When AuCu (phase not stated) is measured, the formation enthalpy is -4.46 kcal/mol, or -0.0967 eV/atom (298.15 K). r2SCAN+D3(BJ)-ATM gives L11-ordered AuCu a heat of formation of 0.04 eV atom⁻¹.
SevenNet-0 (machine-learned potential) gives monoclinic WVGe2Si2 (Cm) a heat of formation of -0.25 eV atom⁻¹.
Experiment gives MgSe (rocksalt, Fm-3m) a formation enthalpy of -272.3 kJ/mol (298 K). r²SCAN gives NiAs-type magnesium selenide (P63/mmc) a heat of formation of -1.45 eV atom⁻¹.
vdW-DF-C09 predicts that monoclinic Tl2Ga2S3Se (Cm) (remark: doubtful: it includes the strain energy of another functional's geometry) has a heat of formation of -0.70 eV atom⁻¹.
N12 predicts that rhombohedral SnCd3SeTe3 (R3m) has a heat of formation of -0.32 eV atom⁻¹.
HSE06 predicts that cubic intermetallic MgScPtRh (F-43m) (remark: doubtful: it includes the strain energy of another functional's geometry) has a heat of formation of -1.14 eV atom⁻¹.
LDA predicts that cubic ZrRh3B (zirconium rhodium boride) (Pm-3m) has a heat of formation of -0.75 eV atom⁻¹.
r²SCAN predicts that monoclinic CaMg3H4P4 (P2) (remark: doubtful: it relaxed to a cell whose proportions differ from the given one's by over 8%) has a heat of formation of -0.50 eV atom⁻¹.
BEEF-vdW gives tetragonal BeZnPb2As4 (beryllium zinc lead arsenide) (I-4) a heat of formation of -0.01 eV atom⁻¹.
MACE-MPA-0 (machine-learned potential) predicts that hexagonal intermetallic ZrCu2Al (P63/mmc) has a heat of formation of -0.34 eV atom⁻¹.
SevenNet-l3i5 (machine-learned potential) gives orthorhombic Sr2AgAuCo2Si4 (C222) a heat of formation of -0.32 eV atom⁻¹.
LDA predicts that monoclinic Mg2HgS3 (magnesium mercury sulfide) (Cc) (remark: doubtful: it includes the strain energy of another functional's geometry) has a heat of formation of -1.08 eV atom⁻¹.
r²SCAN gives monoclinic ScSbSe3 (P21/m) (remark: doubtful: it includes the strain energy of another functional's geometry) a heat of formation of -1.11 eV atom⁻¹.
r²SCAN predicts that SrMg3Ga (Cmcm) has a heat of formation of -0.17 eV atom⁻¹.
MACE-MPA-0 (machine-learned potential) predicts that monoclinic MgPb2SnSe3S (Pm) has a heat of formation of -0.67 eV atom⁻¹.
PET-OMAD-S (machine-learned potential) gives ZrGaTl2 (I4/mmm) a heat of formation of -0.12 eV atom⁻¹.
LDA gives trigonal Zn6SSeTe4 (P3m1) (remark: doubtful: it includes the strain energy of another functional's geometry) a heat of formation of -0.49 eV atom⁻¹.
PET-OMat-S (machine-learned potential) predicts that Zn3Al (I4/mmm) has a heat of formation of 0.02 eV atom⁻¹.
PBEsol predicts that Y5Sc3O4 (C2) has a heat of formation of -1.98 eV atom⁻¹.
LAK predicts that cubic intermetallic TiCr2Mn (F-43m) (remark: doubtful: a missing or small moment may come from starting with too little spin, or none) has a heat of formation of 0.47 eV atom⁻¹.
r2SCAN+SOC predicts that tetragonal intermetallic YCu4Zn2 (I4/mmm) has a heat of formation of -0.24 eV atom⁻¹.
PBEsol predicts that Au2MgZn (P4/mmm) has a heat of formation of -0.42 eV atom⁻¹.
TPSS predicts that NaYSSe (R3m) has a heat of formation of -1.89 eV atom⁻¹.
r2SCAN+D3(BJ) gives tetragonal CsRbCdZrO4 (I-4) a heat of formation of -2.25 eV atom⁻¹.